Relaxed structures from a DFT study of interstitial O at the (11-21) twin boundary in WC-type TaN

They can include metastable forms and reference structures, such as a clean host or a free molecule. Learned potentials proposed many of the starting structures, and made any amorphous part.

A periodic cell (N88OTa88), relaxed in r2SCAN with the first 20 atoms held:
177
Lattice="5.0862 6.4738 0 -5.0862 6.4738 0 0 0 29.3503" pbc="T T T"
N 0 4.417 0
N -2.543 7.654 0
N 2.543 7.654 0
N 0 10.891 0
Ta 1.462 3.144 0.832
Ta -1.081 6.381 0.832
Ta 4.005 6.381 0.832
Ta 1.462 9.618 0.832
N -0.186 1.803 1.523
N -2.729 5.04 1.523
N 2.358 5.04 1.523
N -0.186 8.277 1.523
N 0.186 1.803 27.828
N -2.358 5.04 27.828
N 2.729 5.04 27.828
N 0.186 8.277 27.828
Ta -1.462 3.144 28.518
Ta -4.005 6.381 28.518
Ta 1.081 6.381 28.518
Ta -1.462 9.618 28.518
Ta -1.031 3.803 2.069
Ta -3.574 7.04 2.069
Ta 1.512 7.04 2.069
Ta -1.031 10.277 2.069
N -0.186 5.761 2.736
N -2.729 8.998 2.736
N 2.357 8.998 2.736
N -0.186 12.235 2.736
Ta 1.519 4.486 3.4
Ta -1.024 7.723 3.4
Ta 4.062 7.723 3.399
Ta 1.519 10.96 3.4
N -0.183 3.195 4.051
N -2.726 6.431 4.052
N 2.36 6.431 4.052
N -0.183 9.668 4.052
Ta -1.027 5.15 4.699
Ta -3.57 8.386 4.699
Ta 1.516 8.386 4.699
Ta -1.027 11.623 4.699
N -0.18 0.625 5.351
N -2.723 3.863 5.351
N 2.363 3.862 5.352
N -0.18 7.099 5.352
Ta -1.028 2.583 6.001
Ta -3.571 5.82 6.003
Ta 1.515 5.819 6.002
Ta -1.029 9.056 6.003
N -0.181 4.537 6.652
N -2.724 7.773 6.655
N 2.362 7.774 6.652
N -0.182 11.01 6.653
Ta 1.514 3.251 7.306
Ta -1.03 6.49 7.306
Ta 4.057 6.488 7.303
Ta 1.513 9.725 7.304
N -0.18 1.967 7.954
N -2.726 5.206 7.956
N 2.36 5.203 7.956
N -0.184 8.441 7.96
Ta -1.03 3.922 8.603
Ta -3.574 7.16 8.611
Ta 1.511 7.159 8.607
Ta -1.032 10.392 8.607
N -0.183 5.881 9.256
N -2.729 9.111 9.269
N 2.356 9.114 9.258
N -0.184 12.351 9.252
Ta -1.033 1.357 9.902
Ta -3.575 4.587 9.905
Ta 1.514 4.588 9.911
Ta -1.035 7.833 9.924
N 2.354 6.547 10.549
N -0.182 3.308 10.551
N -2.734 6.551 10.563
N -0.19 9.776 10.567
Ta 1.512 2.021 11.236
Ta 4.056 5.241 11.197
Ta -1.026 5.258 11.195
Ta 1.503 8.498 11.217
N -0.198 0.749 11.832
N -2.744 3.976 11.883
N 2.348 3.962 11.897
N -0.193 7.222 11.878
Ta -1.055 2.734 12.517
Ta -3.582 5.915 12.507
Ta 1.511 5.936 12.526
Ta -1.042 9.167 12.593
N -0.184 4.703 13.067
N 2.353 7.939 13.077
N -0.18 11.184 13.088
N -2.765 7.879 13.233
Ta 3.982 6.626 13.672
Ta 1.433 3.425 13.83
Ta -1.019 6.528 13.789
Ta 1.435 9.833 13.837
N -0.135 2.171 14.426
N 2.461 5.281 14.575
N -2.519 5.348 14.657
N -0.006 8.491 14.658
Ta -3.695 7.099 15.094
O 4.763 6.331 15.366
Ta -1.496 3.268 15.519
Ta 1.084 6.501 15.522
Ta -1.449 9.721 15.553
N 0.179 4.63 16.227
N 2.735 7.869 16.233
N -2.272 7.925 16.326
N 0.078 10.82 16.354
Ta -1.525 5.892 16.748
Ta 1.034 9.074 16.823
Ta 1.062 2.674 16.862
Ta 3.605 5.85 16.853
N -2.368 3.949 17.448
N 2.721 3.944 17.503
N 0.196 7.142 17.472
N 0.207 0.737 17.581
Ta -1.495 1.968 18.132
Ta -4.074 5.213 18.077
Ta 1.021 5.211 18.131
Ta -1.49 8.444 18.169
N 0.171 3.27 18.806
N -2.365 6.492 18.775
N 2.739 6.491 18.788
N 0.199 9.721 18.811
Ta -1.528 4.557 19.417
Ta -4.051 7.788 19.448
Ta 1.038 7.777 19.445
Ta -1.508 11.021 19.447
N 0.182 5.832 20.087
N -2.354 9.078 20.104
N 2.729 9.077 20.086
N 0.191 12.307 20.085
Ta 1.029 3.887 20.745
Ta -1.511 7.116 20.745
Ta 3.576 7.121 20.744
Ta 1.034 10.36 20.734
N 0.181 1.936 21.398
N -2.362 5.169 21.388
N 2.726 5.17 21.399
N 0.185 8.406 21.398
Ta -1.515 3.222 22.041
Ta -4.056 6.456 22.045
Ta 1.031 6.457 22.046
Ta -1.512 9.694 22.048
N 0.18 4.509 22.697
N -2.361 7.745 22.699
N 2.725 7.746 22.697
N 0.182 10.982 22.697
Ta 1.028 2.558 23.348
Ta -1.514 5.795 23.347
Ta 3.573 5.795 23.348
Ta 1.03 9.032 23.347
N 0.181 0.604 24
N -2.362 3.841 23.998
N 2.724 3.841 24.001
N 0.181 7.078 24
Ta 1.027 5.131 24.652
Ta -1.516 8.367 24.652
Ta 3.57 8.368 24.651
Ta 1.027 11.604 24.651
N 0.183 3.179 25.299
N -2.36 6.416 25.299
N 2.727 6.416 25.299
N 0.184 9.653 25.299
Ta -1.518 4.474 25.951
Ta -4.062 7.711 25.951
Ta 1.025 7.711 25.951
Ta -1.518 10.948 25.951
N 0.186 5.752 26.614
N -2.357 8.989 26.615
N 2.729 8.989 26.614
N 0.186 12.226 26.614
Ta 1.032 3.797 27.282
Ta -1.511 7.034 27.282
Ta 3.575 7.034 27.281
Ta 1.032 10.271 27.281

A periodic cell (N88OTa88), relaxed in r2SCAN with the first 20 atoms held:
177
Lattice="5.0862 6.4738 0 -5.0862 6.4738 0 0 0 29.3503" pbc="T T T"
N 0 4.417 0
N -2.543 7.654 0
N 2.543 7.654 0
N 0 10.891 0
Ta 1.462 3.144 0.832
Ta -1.081 6.381 0.832
Ta 4.005 6.381 0.832
Ta 1.462 9.618 0.832
N -0.186 1.803 1.523
N -2.729 5.04 1.523
N 2.358 5.04 1.523
N -0.186 8.277 1.523
N 0.186 1.803 27.828
N -2.358 5.04 27.828
N 2.729 5.04 27.828
N 0.186 8.277 27.828
Ta -1.462 3.144 28.518
Ta -4.005 6.381 28.518
Ta 1.081 6.381 28.518
Ta -1.462 9.618 28.518
Ta -1.03 3.8 2.068
Ta -3.573 7.037 2.068
Ta 1.514 7.037 2.068
Ta -1.029 10.274 2.068
N -0.183 5.757 2.736
N -2.726 8.993 2.736
N 2.36 8.994 2.736
N -0.183 12.23 2.736
Ta 1.522 4.48 3.399
Ta -1.021 7.716 3.4
Ta 4.066 7.717 3.4
Ta 1.523 10.954 3.4
N -0.178 3.186 4.052
N -2.721 6.423 4.052
N 2.365 6.423 4.051
N -0.178 9.66 4.051
Ta -1.02 5.14 4.699
Ta -3.564 8.376 4.699
Ta 1.523 8.377 4.699
Ta -1.02 11.613 4.698
N -0.173 0.614 5.351
N -2.716 3.851 5.351
N 2.37 3.851 5.35
N -0.173 7.088 5.351
Ta -1.02 2.57 6.003
Ta -3.563 5.806 6.003
Ta 1.523 5.806 6.002
Ta -1.02 9.042 6.002
N -0.172 4.522 6.653
N -2.715 7.758 6.653
N 2.372 7.759 6.653
N -0.171 10.995 6.651
Ta 1.524 3.235 7.304
Ta -1.019 6.472 7.306
Ta 4.068 6.472 7.303
Ta 1.525 9.709 7.305
N -0.17 1.949 7.956
N -2.714 5.186 7.959
N 2.372 5.186 7.953
N -0.171 8.421 7.957
Ta -1.018 3.903 8.609
Ta -3.56 7.139 8.61
Ta 1.524 7.139 8.608
Ta -1.018 10.37 8.601
N -0.168 12.331 9.249
N -0.171 5.859 9.26
N -2.714 9.089 9.26
N 2.373 9.094 9.263
Ta -1.015 1.337 9.908
Ta -3.556 4.566 9.912
Ta 1.523 4.566 9.906
Ta -1.017 7.806 9.918
N 2.367 6.523 10.546
N -0.172 3.286 10.563
N -2.715 6.522 10.566
N -0.17 9.747 10.557
Ta 1.532 1.994 11.225
Ta -1.015 5.233 11.216
Ta 4.068 5.203 11.168
Ta 1.527 8.473 11.222
N -0.16 0.729 11.836
N 2.364 3.945 11.86
N -2.721 3.952 11.897
N -0.18 7.194 11.885
Ta -3.556 5.904 12.544
Ta 1.507 5.907 12.526
Ta -1.017 2.703 12.568
Ta -1.018 9.142 12.565
N -0.176 4.693 13.096
N -2.718 7.896 13.138
N 2.384 7.905 13.091
N -0.174 11.135 13.076
Ta 3.99 6.532 13.603
Ta 1.496 3.366 13.801
Ta -1.053 6.556 13.809
Ta 1.467 9.792 13.825
N 2.409 5.259 14.53
N 0.026 2.242 14.629
N -2.512 5.284 14.673
N -0.001 8.522 14.667
Ta -3.868 6.63 15.45
O 4.388 6.571 15.401
Ta -1.488 3.308 15.54
Ta 1.08 6.53 15.517
Ta -1.452 9.788 15.516
N 0.171 4.681 16.249
N -2.359 7.911 16.225
N 2.635 7.942 16.292
N 0.176 11.041 16.256
Ta 1.016 2.689 16.78
Ta -1.499 5.905 16.793
Ta 1.007 9.14 16.817
Ta 3.523 5.877 16.928
N 0.205 0.753 17.544
N 2.707 3.945 17.47
N -2.374 3.964 17.472
N 0.171 7.185 17.468
Ta -1.528 2 18.14
Ta -4.072 5.241 18.108
Ta 1 5.227 18.14
Ta -1.53 8.468 18.126
N 0.17 3.288 18.786
N -2.372 6.522 18.78
N 2.711 6.517 18.816
N 0.176 9.759 18.792
Ta 1.021 1.339 19.436
Ta -1.534 4.572 19.433
Ta 1.011 7.806 19.443
Ta 3.563 4.556 19.459
N 0.165 5.857 20.092
N -2.371 9.093 20.09
N 2.712 9.097 20.092
N 0.176 12.33 20.09
Ta 1.015 3.903 20.744
Ta -1.526 7.139 20.74
Ta 3.562 7.14 20.75
Ta 1.019 10.378 20.74
N 0.169 1.952 21.395
N -2.374 5.188 21.391
N 2.714 5.186 21.4
N 0.17 8.424 21.395
Ta -1.525 3.238 22.045
Ta -4.067 6.473 22.045
Ta 1.018 6.473 22.046
Ta -1.524 9.709 22.048
N 0.171 4.523 22.697
N -2.371 7.76 22.697
N 2.714 7.76 22.699
N 0.172 10.996 22.698
Ta 1.02 2.57 23.348
Ta -1.524 5.808 23.347
Ta 3.564 5.807 23.35
Ta 1.02 9.045 23.348
N 0.173 0.615 24
N -2.37 3.852 23.999
N 2.716 3.851 24
N 0.173 7.089 24
Ta 1.02 5.14 24.652
Ta -1.522 8.377 24.652
Ta 3.564 8.378 24.652
Ta 1.021 11.614 24.652
N 0.178 3.187 25.299
N -2.365 6.424 25.299
N 2.721 6.424 25.299
N 0.178 9.661 25.299
Ta -1.523 4.481 25.951
Ta -4.066 7.717 25.951
Ta 1.021 7.717 25.951
Ta -1.522 10.954 25.951
N 0.183 5.757 26.614
N -2.36 8.994 26.615
N 2.726 8.994 26.614
N 0.183 12.231 26.614
Ta 1.029 3.8 27.282
Ta -1.514 7.037 27.282
Ta 3.573 7.037 27.282
Ta 1.029 10.274 27.282

A periodic cell (N88OTa88), relaxed in r2SCAN with the first 20 atoms held:
177
Lattice="5.0862 6.4738 0 -5.0862 6.4738 0 0 0 29.3503" pbc="T T T"
N 0 4.417 0
N -2.543 7.654 0
N 2.543 7.654 0
N 0 10.891 0
Ta 1.462 3.144 0.832
Ta -1.081 6.381 0.832
Ta 4.005 6.381 0.832
Ta 1.462 9.618 0.832
N -0.186 1.803 1.523
N -2.729 5.04 1.523
N 2.358 5.04 1.523
N -0.186 8.277 1.523
N 0.186 1.803 27.828
N -2.358 5.04 27.828
N 2.729 5.04 27.828
N 0.186 8.277 27.828
Ta -1.462 3.144 28.518
Ta -4.005 6.381 28.518
Ta 1.081 6.381 28.518
Ta -1.462 9.618 28.518
Ta -1.03 3.801 2.068
Ta -3.573 7.038 2.068
Ta 1.513 7.038 2.068
Ta -1.03 10.275 2.068
N -0.184 5.758 2.736
N -2.727 8.995 2.735
N 2.359 8.995 2.736
N -0.184 12.232 2.736
Ta 1.522 4.482 3.399
Ta -1.021 7.719 3.399
Ta 4.065 7.719 3.399
Ta 1.522 10.956 3.399
N -0.179 3.189 4.051
N -2.722 6.426 4.051
N 2.364 6.426 4.051
N -0.179 9.663 4.051
Ta -1.022 5.143 4.698
Ta -3.565 8.379 4.697
Ta 1.521 8.38 4.698
Ta -1.022 11.617 4.697
N -0.175 0.618 5.349
N 2.368 3.854 5.349
N -0.175 7.092 5.35
N -2.718 3.855 5.351
Ta -1.023 2.574 6.002
Ta -3.565 5.811 6.002
Ta 1.52 5.811 6.001
Ta -1.021 9.048 6.001
N -0.175 4.526 6.653
N -2.718 7.763 6.651
N 2.369 7.764 6.651
N -0.173 11 6.652
Ta 1.521 3.241 7.302
Ta -1.021 6.476 7.303
Ta 4.064 6.477 7.301
Ta 1.523 9.716 7.306
N 2.369 5.191 7.95
N -0.176 1.955 7.952
N -2.715 5.19 7.961
N -0.172 8.433 7.951
Ta -1.022 3.909 8.615
Ta -3.564 7.14 8.602
Ta 1.522 7.146 8.603
Ta -1.02 10.386 8.604
N -2.72 9.105 9.248
N -0.182 5.857 9.265
N 2.369 9.104 9.26
N -0.169 12.33 9.26
Ta -1.025 1.329 9.899
Ta -3.548 4.582 9.929
Ta 1.521 4.575 9.907
Ta -1.021 7.82 9.902
N -0.187 3.278 10.544
N 2.366 6.525 10.543
N -2.705 6.518 10.571
N -0.163 9.773 10.552
Ta 1.508 2 11.182
Ta 4.08 5.237 11.217
Ta -1.009 5.252 11.249
Ta 1.511 8.472 11.211
N -0.192 7.255 11.757
N -0.183 0.692 11.872
N -2.697 3.976 11.902
N 2.366 3.973 11.868
Ta -1.026 2.595 12.522
Ta 1.501 5.909 12.509
Ta -1.033 9.177 12.517
Ta -3.55 5.919 12.592
O -0.087 4.337 12.945
N -2.784 7.969 13.027
N 2.369 7.894 13.098
N -0.161 11.147 13.108
Ta 1.476 3.241 13.795
Ta 4.015 6.512 13.835
Ta 1.5 9.783 13.826
N 0.311 6.267 13.969
Ta -1.374 7.006 14.225
N -0.003 2.037 14.677
N -2.57 5.304 14.704
N 2.666 5.272 14.806
N 0.072 8.684 14.82
Ta -1.461 9.875 15.536
Ta -1.467 3.295 15.552
Ta -4.063 6.499 15.572
Ta 1.086 6.555 15.66
N -2.335 7.844 16.133
N 0.158 4.643 16.267
N 2.717 7.912 16.268
N 0.175 11.154 16.284
Ta 1.029 2.66 16.765
Ta -1.518 5.879 16.846
Ta 3.571 5.91 16.827
Ta 1.029 9.17 16.814
N 0.187 0.719 17.476
N -2.365 3.939 17.478
N 2.726 3.935 17.466
N 0.18 7.194 17.509
Ta -1.518 1.991 18.14
Ta -1.52 8.462 18.115
Ta -4.07 5.225 18.157
Ta 1.021 5.206 18.158
N 0.18 3.27 18.79
N -2.364 6.519 18.792
N 2.719 6.517 18.803
N 0.171 9.751 18.796
Ta 1.025 1.331 19.432
Ta -1.523 4.558 19.449
Ta 3.562 4.56 19.442
Ta 1.019 7.802 19.445
N 0.174 5.851 20.099
N -2.367 9.085 20.084
N 2.718 9.087 20.096
N 0.174 12.329 20.097
Ta 1.023 3.894 20.746
Ta -1.522 7.136 20.741
Ta 3.566 7.134 20.745
Ta 1.02 10.37 20.749
N 0.176 1.944 21.394
N -2.369 5.183 21.397
N 2.717 5.181 21.396
N 0.172 8.418 21.397
Ta -1.521 3.231 22.049
Ta -4.064 6.47 22.046
Ta 1.021 6.468 22.048
Ta -1.522 9.705 22.047
N 0.174 4.518 22.7
N -2.369 7.755 22.697
N 2.717 7.755 22.7
N 0.174 10.993 22.7
Ta 1.023 2.566 23.349
Ta -1.521 5.804 23.349
Ta 3.565 5.803 23.349
Ta 1.022 9.04 23.35
N 0.175 0.612 24
N -2.368 3.849 24.001
N 2.718 3.848 24
N 0.175 7.085 24.001
Ta 1.022 5.137 24.653
Ta -1.521 8.374 24.652
Ta 3.566 8.374 24.653
Ta 1.022 11.611 24.653
N 0.179 3.184 25.3
N -2.364 6.421 25.299
N 2.722 6.421 25.3
N 0.179 9.658 25.3
Ta -1.522 4.479 25.952
Ta -4.064 7.715 25.951
Ta 1.022 7.715 25.952
Ta -1.521 10.952 25.951
N 0.184 5.756 26.615
N -2.359 8.992 26.615
N 2.727 8.993 26.615
N 0.184 12.229 26.615
Ta 1.03 3.799 27.282
Ta -1.513 7.036 27.282
Ta 3.573 7.036 27.282
Ta 1.03 10.273 27.282

A periodic cell (N88OTa88), relaxed in r2SCAN with the first 20 atoms held:
177
Lattice="5.0862 6.4738 0 -5.0862 6.4738 0 0 0 29.3503" pbc="T T T"
N 0 4.417 0
N -2.543 7.654 0
N 2.543 7.654 0
N 0 10.891 0
Ta 1.462 3.144 0.832
Ta -1.081 6.381 0.832
Ta 4.005 6.381 0.832
Ta 1.462 9.618 0.832
N -0.186 1.803 1.523
N -2.729 5.04 1.523
N 2.358 5.04 1.523
N -0.186 8.277 1.523
N 0.186 1.803 27.828
N -2.358 5.04 27.828
N 2.729 5.04 27.828
N 0.186 8.277 27.828
Ta -1.462 3.144 28.518
Ta -4.005 6.381 28.518
Ta 1.081 6.381 28.518
Ta -1.462 9.618 28.518
Ta -1.03 3.799 2.068
Ta -3.573 7.036 2.068
Ta 1.513 7.036 2.068
Ta -1.03 10.273 2.068
N -0.184 5.755 2.736
N -2.727 8.992 2.736
N 2.359 8.992 2.736
N -0.184 12.229 2.736
Ta 1.521 4.478 3.399
Ta -1.022 7.715 3.399
Ta 4.064 7.715 3.399
Ta 1.521 10.952 3.399
N -0.179 3.184 4.051
N -2.723 6.421 4.051
N 2.364 6.421 4.051
N -0.179 9.658 4.051
Ta -1.023 5.137 4.698
Ta -3.566 8.374 4.697
Ta 1.521 8.374 4.698
Ta -1.022 11.611 4.698
N 2.368 3.848 5.35
N -0.175 7.085 5.35
N -0.175 0.611 5.35
N -2.718 3.848 5.35
Ta -1.023 2.566 6.001
Ta -3.566 5.803 6.002
Ta 1.521 5.803 6.001
Ta -1.022 9.04 6.001
N -0.174 4.518 6.651
N -2.718 7.755 6.651
N 2.369 7.755 6.651
N -0.175 10.992 6.653
Ta 1.521 3.23 7.302
Ta -1.022 6.467 7.302
Ta 4.064 6.467 7.304
Ta 1.521 9.706 7.304
N -0.175 1.944 7.954
N -2.719 5.18 7.957
N 2.371 5.181 7.954
N -0.174 8.419 7.954
Ta -1.023 3.896 8.605
Ta -3.566 7.13 8.605
Ta 1.523 7.132 8.602
Ta -1.022 10.372 8.61
N -0.175 5.849 9.255
N -2.717 9.087 9.252
N 2.369 9.091 9.254
N -0.176 12.321 9.266
Ta -1.019 1.323 9.908
Ta -3.568 4.567 9.919
Ta 1.523 4.564 9.906
Ta -1.021 7.794 9.902
N -0.176 3.28 10.547
N -2.723 6.506 10.561
N 2.371 6.513 10.555
N -0.179 9.755 10.559
Ta 1.522 1.968 11.193
Ta -1.026 5.227 11.21
Ta 4.063 5.224 11.236
Ta 1.527 8.461 11.193
N 2.362 3.956 11.842
N -0.183 0.698 11.885
N -2.73 3.954 11.875
N -0.178 7.175 11.872
Ta -1.028 2.672 12.524
Ta 1.514 5.932 12.537
Ta -1.026 9.115 12.504
Ta -3.572 5.896 12.585
N -0.175 4.674 13.083
N -2.702 7.879 13.083
N 2.368 7.916 13.068
N -0.209 11.081 13.218
Ta 1.457 3.317 13.691
Ta -1.077 6.531 13.799
Ta 4.005 6.637 13.815
Ta 1.519 9.734 13.779
N -0.123 2.035 14.546
N 2.47 5.446 14.529
N 0.026 8.54 14.648
N -2.541 5.273 14.673
Ta -1.169 10.244 15.125
N 2.233 3.03 15.381
Ta -1.472 3.276 15.515
Ta 1.044 6.547 15.524
Ta -4.02 6.479 15.556
N 2.705 7.911 16.242
N 0.174 4.657 16.252
N 0.242 11.207 16.323
O -2.455 7.574 16.406
Ta 1.043 2.672 16.841
Ta -1.516 5.832 16.828
Ta 3.577 5.941 16.834
Ta 1.006 9.156 16.759
N 0.155 7.213 17.449
N 0.177 0.737 17.483
N -2.36 3.929 17.478
N 2.735 4.019 17.593
Ta -1.536 2.001 18.133
Ta 1.033 5.235 18.139
Ta -1.534 8.489 18.102
Ta -4.051 5.237 18.169
N 0.177 3.289 18.807
N -2.355 6.516 18.807
N 2.706 6.536 18.798
N 0.162 9.756 18.779
Ta 1.023 1.339 19.443
Ta 3.564 4.584 19.449
Ta 1.005 7.82 19.421
Ta -1.517 4.566 19.451
N 0.175 5.867 20.091
N -2.361 9.095 20.085
N 2.713 9.094 20.09
N 0.178 12.343 20.103
Ta 1.022 3.909 20.748
Ta -1.52 7.147 20.736
Ta 3.564 7.149 20.746
Ta 1.022 10.377 20.748
N 0.175 1.954 21.401
N -2.367 5.192 21.399
N 2.716 5.197 21.399
N 0.173 8.428 21.39
Ta -1.521 3.24 22.049
Ta -4.063 6.478 22.048
Ta 1.021 6.479 22.044
Ta -1.521 9.713 22.047
N 0.175 4.528 22.699
N -2.368 7.763 22.697
N 2.716 7.764 22.698
N 0.175 11.001 22.7
Ta 1.023 2.574 23.35
Ta -1.52 5.811 23.348
Ta 3.565 5.811 23.349
Ta 1.022 9.048 23.348
N 0.175 0.618 24.001
N -2.368 3.855 24.001
N 2.718 3.855 24.001
N 0.175 7.092 23.999
Ta 1.022 5.143 24.652
Ta -1.521 8.38 24.652
Ta 3.565 8.38 24.653
Ta 1.023 11.617 24.653
N 0.18 3.189 25.3
N -2.364 6.426 25.3
N 2.722 6.426 25.3
N 0.179 9.663 25.3
Ta -1.521 4.482 25.951
Ta -4.064 7.719 25.951
Ta 1.022 7.719 25.951
Ta -1.521 10.956 25.951
N 0.184 5.758 26.615
N -2.359 8.995 26.615
N 2.727 8.995 26.615
N 0.184 12.232 26.615
Ta 1.03 3.801 27.282
Ta -1.513 7.038 27.282
Ta 3.573 7.038 27.282
Ta 1.03 10.275 27.282

A periodic cell (N88OTa88), relaxed in r2SCAN with the first 20 atoms held:
177
Lattice="5.0862 6.4738 0 -5.0862 6.4738 0 0 0 29.3503" pbc="T T T"
N 0 4.417 0
N -2.543 7.654 0
N 2.543 7.654 0
N 0 10.891 0
Ta 1.462 3.144 0.832
Ta -1.081 6.381 0.832
Ta 4.005 6.381 0.832
Ta 1.462 9.618 0.832
N -0.186 1.803 1.523
N -2.729 5.04 1.523
N 2.358 5.04 1.523
N -0.186 8.277 1.523
N 0.186 1.803 27.828
N -2.358 5.04 27.828
N 2.729 5.04 27.828
N 0.186 8.277 27.828
Ta -1.462 3.144 28.518
Ta -4.005 6.381 28.518
Ta 1.081 6.381 28.518
Ta -1.462 9.618 28.518
Ta -1.031 3.8 2.07
Ta -3.575 7.037 2.071
Ta 1.512 7.037 2.07
Ta -1.031 10.274 2.071
N -0.187 5.757 2.738
N -2.73 8.994 2.738
N 2.356 8.994 2.738
N -0.187 12.231 2.738
Ta 1.519 4.481 3.402
Ta -1.025 7.718 3.401
Ta 4.062 7.718 3.401
Ta 1.518 10.954 3.401
N -0.183 3.188 4.054
N -2.727 6.425 4.054
N 2.36 6.424 4.054
N -0.183 9.662 4.054
Ta -1.027 5.141 4.702
Ta -3.571 8.378 4.702
Ta 1.516 8.378 4.702
Ta -1.027 11.615 4.702
N -0.181 0.616 5.355
N -2.724 3.853 5.354
N 2.362 3.853 5.356
N -0.181 7.09 5.354
Ta -1.029 2.571 6.006
Ta -3.573 5.809 6.006
Ta 1.514 5.808 6.007
Ta -1.029 9.046 6.007
N -0.181 4.525 6.656
N -2.726 7.761 6.658
N 2.361 7.761 6.658
N -0.182 10.998 6.657
Ta 1.514 3.238 7.312
Ta -1.03 6.476 7.309
Ta 4.055 6.475 7.312
Ta 1.512 9.712 7.309
N -0.186 1.951 7.966
N -2.73 5.19 7.96
N 2.36 5.189 7.965
N -0.181 8.426 7.96
Ta -1.034 3.906 8.609
Ta -3.576 7.141 8.614
Ta 1.512 7.141 8.613
Ta -1.03 10.379 8.614
N -0.182 5.862 9.26
N -2.723 9.092 9.271
N 2.353 9.095 9.265
N -0.188 12.336 9.265
Ta -1.034 1.336 9.925
Ta -3.587 4.572 9.918
Ta 1.516 4.572 9.93
Ta -1.024 7.812 9.919
N -0.215 3.304 10.527
N -2.73 6.522 10.555
N 2.356 6.528 10.559
N -0.19 9.765 10.575
Ta -1.041 5.248 11.203
Ta 4.055 5.233 11.235
Ta -3.516 8.445 11.225
Ta 1.481 8.474 11.224
N 2.43 4.025 11.83
N -0.236 0.646 11.88
N -2.777 3.964 11.89
N -0.166 7.195 11.867
Ta -1.156 2.701 12.523
Ta 1.495 5.932 12.536
Ta -3.584 5.903 12.581
Ta -1.105 9.152 12.6
O 0.727 2.62 12.826
N -2.523 7.683 13.046
N -0.268 4.803 13.088
N 2.335 7.914 13.13
N -0.221 11.144 13.157
Ta -1.069 6.537 13.841
Ta 1.447 9.793 13.845
Ta 4.027 6.572 13.851
Ta 1.21 3.737 14.286
N -2.541 5.279 14.682
N -0.017 8.527 14.674
N 2.632 5.329 14.805
N 0.057 2.026 15.035
Ta -3.998 6.572 15.548
Ta 1.113 6.633 15.524
Ta -1.454 9.812 15.546
Ta -1.492 3.273 15.568
N 0.235 4.617 16.123
N -2.353 7.915 16.246
N 0.192 11.145 16.246
N 2.733 7.897 16.266
Ta -1.494 5.904 16.762
Ta 3.59 5.918 16.809
Ta 1.034 9.151 16.799
Ta 1.049 2.641 16.874
N 0.199 7.183 17.442
N 0.194 0.695 17.499
N -2.344 3.952 17.461
N 2.75 3.956 17.481
Ta -4.047 5.227 18.127
Ta 1.038 5.234 18.112
Ta -1.504 8.461 18.129
Ta -1.521 1.986 18.15
N 0.19 3.29 18.794
N -2.347 6.516 18.776
N 2.728 6.513 18.788
N 0.19 9.756 18.786
Ta 1.035 1.321 19.448
Ta -1.506 4.571 19.422
Ta 3.577 4.566 19.433
Ta 1.03 7.802 19.429
N 0.187 5.854 20.076
N -2.356 9.091 20.087
N 2.726 9.093 20.089
N 0.187 12.324 20.09
Ta 1.032 3.902 20.735
Ta -1.509 7.136 20.735
Ta 3.574 7.135 20.742
Ta 1.034 10.374 20.736
N 0.184 1.949 21.393
N -2.357 5.184 21.386
N 2.726 5.184 21.389
N 0.184 8.421 21.387
Ta -1.512 3.236 22.039
Ta -4.055 6.469 22.043
Ta 1.03 6.471 22.04
Ta -1.512 9.707 22.041
N 0.182 4.521 22.692
N -2.36 7.758 22.693
N 2.725 7.758 22.694
N 0.183 10.994 22.693
Ta 1.029 2.569 23.344
Ta -1.513 5.806 23.343
Ta 3.572 5.805 23.345
Ta 1.029 9.042 23.343
N 0.181 0.613 23.997
N -2.362 3.85 23.995
N 2.724 3.85 23.996
N 0.181 7.087 23.995
Ta 1.027 5.139 24.648
Ta -1.516 8.376 24.648
Ta 3.57 8.376 24.649
Ta 1.028 11.613 24.649
N 0.183 3.186 25.296
N -2.36 6.423 25.296
N 2.727 6.423 25.296
N 0.184 9.659 25.296
Ta -1.518 4.48 25.949
Ta -4.061 7.716 25.949
Ta 1.025 7.716 25.949
Ta -1.518 10.953 25.949
N 0.187 5.756 26.612
N -2.356 8.993 26.613
N 2.73 8.993 26.612
N 0.187 12.23 26.613
Ta 1.031 3.8 27.28
Ta -1.512 7.037 27.28
Ta 3.575 7.037 27.28
Ta 1.031 10.274 27.28
